First-principles data

DFT-r2SCAN run on RbGaBiH [P3m1], neutral Bi vacancy, 36-atom cell (remark: doubtful) finished: total magnetic moment per cell = 0.500 μ_B, largest single-site spin moment (m_max) = 0.010 μ_B